Calculated properties

TPSS run on Mg2Co3Ni3C2 (P4mm) finished: density of electronic states g(E) within roughly 0.2 eV on either side of the Fermi level = 0.654 states/eV per atom